DFT results

Formula & Symmetry & Method & Theoretical band gap [eV] \\
\hline
orthorhombic InGaSSe & Pmn2$_{1}$, no. 31 & N12-SX & 2.02 \\